First-principles data

TaC (100) [Fm-3m]/PdGe (101) [Pnma] stack by r2SCAN+rVV10 → interface separation energy 1.92 J/m^2, minimum distance across the interface d_min 2.20 angstrom, CPD -1.01 eV
Ga2O3 (01-12) [R-3c]/ZrO2 (100) [Pca2_1] stack by r2SCAN+rVV10 → interface separation energy 2.32 J/m^2, minimum distance across the interface d_min 1.90 angstrom, interfacial dipole shift 0.0304 eV
I-42d CdGeAs2(110) on Pm-3m BaSnO3(110) by r2SCAN+rVV10 → interface separation energy 1.28 J/m^2, minimum distance across the interface d_min 1.85 angstrom, interfacial dipole shift 0.460 eV
TaO2 (100) [P4_2/mnm]/LaBO3 (100) [Pnma] stack, fit 4 by r2SCAN+rVV10 (remark: this method failed a lab check: work of separation) → interface separation energy 1.45 J/m^2
Mg (0001) [P6_3/mmc]/Cu (111) [Fm-3m] stack, fit 2 by r2SCAN+rVV10 → interface separation energy 2.34 J/m^2, minimum distance across the interface d_min 2.46 angstrom, CPD -1.09 eV
Mg2Si (111) [Fm-3m]/Si (110) [Fd-3m] stack, fit 2 by r2SCAN+rVV10 → interface separation energy 1.08 J/m^2, minimum distance across the interface d_min 2.55 angstrom, interfacial dipole shift -2.09 eV
SnS (100) [Pnma]/InS (010) [Pnnm] stack, fit 2 by r2SCAN+rVV10 → interface separation energy 0.264 J/m^2, minimum distance across the interface d_min 3.32 angstrom, interfacial dipole shift -0.529 eV
CuGaSe2 (103) [I-42d]/Ag2ZnSnS4 (103) [I-42m] stack by r2SCAN+rVV10 → interface separation energy 1.31 J/m^2, minimum distance across the interface d_min 2.25 angstrom, interfacial dipole shift 0.0482 eV